| formula | symmetry | method | result |
|---|---|---|---|
| Rb2KAcCl6 | P2_1/c | r²SCAN+rVV10 | K quadrupolar coupling magnitude 0.950 MHz; frequency of the uppermost K NQR line 0.520 MHz; Vzz(Ac) 4.17 ×10²¹ V/m²; EFG asymmetry (Ac) 0.60 |
| Cs3Mg2PuBr9 | P-3m1 | r²SCAN+rVV10 | formation enthalpy -1.88 eV atom⁻¹ |
| Y2Au4CdIn | P4/mmm | DFT-r2SCAN | worst-axis ρ0λ 11.6 ×10⁻¹⁶ Ω m² |
| Cu3AsO4 | P-43m | DFT-r2SCAN | dip position in the reflection spectrum 610 nm; reflectance at the dip 16 % |